- gaseous TeO2Cl2, name: dichlorodioxotellurium: ωB97M-V//ωB97X-D3(BJ) change in cation energy upon geometry optimization from the neutral structure -0.64 eV, anion relaxation energy (E$_{relaxed}$ − E$_{neutral}$ geometry) -1.22 eV
- gaseous Ru(C6H6)2, name: bis(benzene)ruthenium: ωB97M-V//ωB97X-D3(BJ) change in cation energy upon geometry optimization from the neutral structure -1.08 eV